formula	symmetry	case	method	volume [Å3/atom]
In3Ga2P5	No. 119	-	PET-MAD-S 1.6 (machine-learned potential)	23.4
Al3PAs2	C2221	-	PBE	22.7
LuZn3PAs2	No. 187	-	LDA	23.8
TaNbN2	Pmm2	Pmm2 order with 50% unlike pairs	LDA	10.5